DFT (PBEsol) run on AgNiIn intermetallic in No. 107, (100) facet, thickness t = 4.7 Å finished: mean distance to the nearest neighbour = 2.606 Å, distance between the film's outermost nuclei = 3.616 Å, shortest distance between two atoms = 2.459 Å
DFT (PBE) run on AgCuIn2S4 (silver copper indium sulfide) in No. 82, Ag_Cu⁰ defect, calculated in a cell of 32 atoms finished: calculated gap between filled and empty levels = 0.124 eV
DFT (PBE) run on CoNi2Si3Ge3 in No. 44 finished: volume = 14.4 Å³ per atom
r2SCAN+D3(BJ) run on W2S3Se in No. 156, S_W⁰ defect (next to 6 S), 24-atom supercell, referenced to the pure elements finished: formation energy = 6.66 eV